With r2SCAN+rVV10, we obtain for Cs2GdYTe4 (P-3m1) a first-neighbor distance r(Y–Te) of 3.11 Å, a first-neighbor distance r(Gd–Te) of 3.12 Å and a first-neighbor distance r(Cs–Te) of 3.77 Å.
Calculations on TiNaI$_4$ (P2/m, monoclinic) with r2SCAN+U+rVV10 yield a first-neighbor distance r(Ti–I) of 2.79 Å and a first-neighbor distance r(Na–I) of 3.10 Å.
Calculations on K5BiO5 (C2) with r²SCAN yield a first-neighbor distance r(Bi–O) of 2.04 Å and a first-neighbor distance r(K–O) of 2.54 Å.
With r²SCAN, we obtain for Cu$_2$RhTi (I4/mmm, tetragonal) a minimum Cu–Cu interatomic distance of 2.52 Å and a first-neighbor distance r(Ti–Rh) of 2.52 Å.
With r²SCAN, we obtain for Ni$_6$NbSb (Pmm2, orthorhombic) a minimum Ni–Ni interatomic distance of 2.51 Å, a first-neighbor distance r(Nb–Ni) of 2.57 Å and a first-neighbor distance r(Ni–Sb) of 2.58 Å.
Calculations on V$_2$Cr$_3$Mn$_3$O$_{16}$ (P1, triclinic) with r2SCAN+U yield a first-neighbor distance r(V–O) of 1.73 Å, a first-neighbor distance r(Cr–O) of 1.79 Å and a first-neighbor distance r(Mn–O) of 1.84 Å.
Calculations on Ba5Cr3O12F (P63) with r2SCAN+U yield a first-neighbor distance r(Cr–O) of 1.69 Å, a first-neighbor distance r(Ba–F) of 2.59 Å and a first-neighbor distance r(Ba–O) of 2.66 Å.
With r²SCAN, we obtain for Sc$_5$Si$_2$Te (I4/mcm, tetragonal) a minimum Si–Si interatomic distance of 2.66 Å, a first-neighbor distance r(Sc–Si) of 2.75 Å and a first-neighbor distance r(Sc–Te) of 3.02 Å.
With r2SCAN+rVV10, we obtain for ordered Ba$_{0.25}$Ca$_{0.75}$Se (P6$_3$/mmc, hexagonal) a first-neighbor distance r(Ca–Se) of 2.97 Å and a first-neighbor distance r(Ba–Se) of 3.23 Å.
With r²SCAN, we obtain for BiZnLaO (P4/nmm, tetragonal) a first-neighbor distance r(La–O) of 2.42 Å and a first-neighbor distance r(Zn–Bi) of 2.79 Å.
Calculations on Au$_5$Pt (C2/m, monoclinic) with r²SCAN yield a first-neighbor distance r(Pt–Au) of 2.84 Å and a minimum Au–Au interatomic distance of 2.86 Å.
Calculations on RuMoP$_2$ (P6$_3$/mmc, hexagonal) with r²SCAN yield a first-neighbor distance r(Ru–P) of 2.40 Å and a first-neighbor distance r(Mo–P) of 2.46 Å.